Computed values

We ran DFT-HSE06 on pyroxene NiCaGe₂O₆ and found that its magnetization M is 0.0 μ_B/atom. When HfRh (Pm-3m) is calculated with DFT-PBEsol, the magnetization M is 0.0 μ_B/atom. We ran DFT-r2SCAN on monoclinic HfZn₂O₄ (C2/m) and found that its magnetization M is 0.0 μ_B/atom. When triclinic ScAg₁₆Y₁₅Se₃₂ (P1) is calculated with DFT-HSE06, the magnetization M is 0.0 μ_B/atom. When La2Ir2Ga (Cmce) is calculated with DFT-r2SCAN, the magnetization M is 0.0 μ_B/atom. When hexagonal diamond Si (P63/mmc) is calculated with r²SCAN+rVV10, the magnetization M is 0.0 μ_B/atom. When monoclinic PdZnLa₂O₆ (P2₁/c) is calculated with DFT-HSE06, the magnetization M is 0.0 μ_B/atom. We ran DFT-r2SCAN on tetragonal BiNi₂Gd₅ (I4/mcm) and found that its magnetization M is 4.9 μ_B/atom. When tetragonal Mo₃Ta₅ (P4/mmm) is calculated with DFT-r2SCAN, the magnetization M is 0.0 μ_B/atom. When monoclinic Ni₃Ca₂O₈ (C2/m) is calculated with DFT-r2SCAN, the magnetization M is 0.0 μ_B/atom. We ran PBE0 on tetragonal MgBaPF (P4/nmm) and found that its magnetization M is 0.0 μ_B/atom. We ran r²SCANh on BiScO3 (R3c) and found that its magnetization M is 0.0 μ_B/atom.